DFT results

La2Pt4ZnAg3 (space group C222), -2% biaxial strain in the (100) plane
functional: PBEsol
density of electronic states g(E) within roughly 0.2 eV on either side of the Fermi level: 0.405 states/eV per atom
E(ε) − E(0): 9.698 meV/atom
average in-plane stress (σxx + σyy)/2 (tensile > 0): -3.865 GPa